compound & system & theory & remark & net spin moment (charge state +2) [μB] & shortest distance across the vacancy, Si-Si (charge state +2) [Å] \\
\hline
near-interface O vacancy in SiO₂/4H-SiC(11̄00) & a-SiO₂ side, 1.3 Å from interface 1, site with 2 Si nearest neighbors & HSE & one site in one model; its rebonding leaves an atom further out short of a bond & 0.00 & 4.03 \\